Calculated properties

With r2SCAN+rVV10, we obtain for CoCrSe2 (space group Pmm2) (calculated at 300 K) a median phonon mean free path for heat conduction of 67 nm, a median v_g of heat-carrying phonons of 2.1 km/s and a τ_median of heat-conducting phonons of 29 ps.
Calculations on Sr6CuRu2O12 (space group C2/m) with DFT (r2SCAN) (remark: without LO-TO splitting) yield a highest-frequency Γ mode without LO–TO splitting of 761 cm-1.
Calculations on SRO (SrRuO3) (space group P21/m) (calculated at 600 K) with DFT (r2SCAN) yield a lattice thermal conductivity (κ_l) along [100] of 2.1 W/mK, a LTC along the b-axis of 6.9 W/mK and a κ_ph ∥ c of 2.7 W/mK.
Calculations on D0a MoNi3 with DFT (r2SCAN) yield a phonon energy ħω below which 50% of the resistivity ρ(77 K) arises of 20 meV.
Calculations on the Nb(3d5/2) photoemission peak of TiNb3O6 (space group R-3) with hybrid DFT (HSE06) yield a binding energy with respect to the top of the valence band of 202.61 eV.
With PBEsol + spin-orbit coupling, we obtain for L12 ScPt3 a critical temperature T_c (Coulomb pseudopotential μ* = 0.10) of 0.00 K and a critical temperature T_c (Coulomb pseudopotential μ* = 0.16) of 0.00 K.
With r2SCAN + spin-orbit coupling, we obtain for SrB2C2 (space group I4/mcm) (remark: The undoped crystal's own electrons and holes change the coefficient by 10 μV/K or more up to 10¹⁸ per cm³ at 600 K and up to 10¹⁹ at 900 K, and the second set's often at heavier doping and lower temperature too. Those values hang on the gap, and on giving electrons and holes the same relaxation time. r2SCAN usually makes a gap too narrow. HSE06 gives these bands a gap of 0.85 eV) a relaxation-time-normalized electrical conductivity of the undoped crystal parallel to the a axis at 300 K of 0.00010 ×10¹⁸ per Ω m s, a relaxation-time-normalized electrical conductivity of the undoped crystal parallel to the a axis at 600 K of 0.061 ×10¹⁸ per Ω m s, a relaxation-time-normalized electrical conductivity of the undoped crystal parallel to the a axis at 900 K of 0.70 ×10¹⁸ per Ω m s, an intrinsic c-axis conductivity normalised by the relaxation time τ at 300 K of 4.6e-05 ×10¹⁸ per Ω m s, an intrinsic c-axis conductivity normalised by the relaxation time τ at 600 K of 0.029 ×10¹⁸ per Ω m s and an intrinsic c-axis conductivity normalised by the relaxation time τ at 900 K of 0.33 ×10¹⁸ per Ω m s.
Calculations on calcium monophosphide (CaP) (space group P-62m) with DFT (r2SCAN) yield an averaged Ca self-IFC of 88 N/m and an averaged P self-IFC of 118 N/m.
Calculations on AgSe2 (space group Pnnm) with DFT (r2SCAN) yield a superconducting pairing gap of 0.16 meV, a relative spread of the superconducting gap of 66 %, a London penetration length of 54 nm, a coherence length in the superconducting state of 540 nm, an electronic specific heat coefficient γ including electron-phonon enhancement of 4.9 mJ/(K² mol of formula units) and a DOS at E_F summed over both spin channels of 0.45 per eV per atom.
With DFT (r2SCAN), we obtain for CaPtAs (space group I41md) a heat of formation of -1.15 eV per atom.
Calculations on BiScF6 (space group R-3) with DFT (r2SCAN) (remark: without LO-TO splitting) yield a highest-frequency Γ mode without LO–TO splitting of 576 cm-1.
Calculations on TlYTe2 (space group R-3m) (calculated at 300 K) with r2SCAN+rVV10 yield a 50% thermal conductivity accumulation frequency at 100 nm grain size of 35 cm-1 and a 90% thermal conductivity accumulation frequency at 100 nm grain size of 148 cm-1.
Calculations on SrCr4Se8 (space group R-3m) (at 300 K) with r2SCAN+rVV10 yield a v_median of heat carriers along the axis of largest κ of 1.7 km/s and a median lifetime of heat-carrying phonons along the direction of highest thermal conductivity of 13 ps.
Calculations on conduction electrons in Sr3GeS4 (space group Pmn21) with HSE06 + spin-orbit coupling yield a peak τ-scaled power factor σS²/τ at 300 K of 9.4 ×10¹⁰ W/(m K² s), a peak τ-scaled power factor σS²/τ at 600 K of 27 ×10¹⁰ W/(m K² s) and a peak τ-scaled power factor σS²/τ at 900 K of 53 ×10¹⁰ W/(m K² s).
Calculations on Ho2O3 (space group C2/m) with DFT (r2SCAN) yield a phonon free energy at 50 K of 56 meV per atom, a phonon free energy at 100 K of 54 meV per atom, a phonon free energy at 200 K of 42 meV per atom, a phonon free energy at 298 K of 22 meV per atom, a phonon free energy at 600 K of -76 meV per atom and a phonon free energy at 1000 K of -264 meV per atom.
With r2SCAN + spin-orbit coupling, we obtain for conduction electrons in ordered Mg0.75Hg0.25Se (space group Pmn21) a Seebeck coefficient (1e+18 cm⁻³ doping, 600 K) of -389 μV K⁻¹, a Seebeck coefficient (1e+19 cm⁻³ doping, 600 K) of -201 μV K⁻¹ and a Seebeck coefficient (1e+20 cm⁻³ doping, 600 K) of -67 μV K⁻¹.